{"compound": "Pt4Si", "space_group": "P4/nmm", "method": "r2SCAN", "spin polarisation of the current, negative for the minority spin [%]": 0.0, "lowest plasma frequency of any direction [eV]": 4.35, "highest plasma frequency of any direction [eV]": 5.81, "resistivity times mean free path [10⁻¹⁶ Ω m²]": 11.4, "resistivity times mean free path, along the best axis [10⁻¹⁶ Ω m²]": 9.7, "resistivity times mean free path, along the worst axis [10⁻¹⁶ Ω m²]": 17.7}
{"compound": "Pt5InSi", "space_group": "P4/mmm", "method": "r2SCAN", "bulk modulus [GPa]": 221}
{"compound": "Sc2O3", "space_group": "R-3c", "method": "r2SCAN", "net moment [μB/atom]": 0.00}
{"compound": "chalcopyrite BeSnAs2", "space_group": "I-42d", "system": "gap: HSE06, wavelength: 1550, thickness: 500", "method": "r2SCAN with independent particles and HSE06's gap", "spread of the onset of absorption between polarisations [eV]": 0.11, "absorption coefficient at 1550 nm [per μm]": 0.00, "limiting solar efficiency of a film 500 nm thick [%]": 18.4, "electronic permittivity by independent particles": 10.88}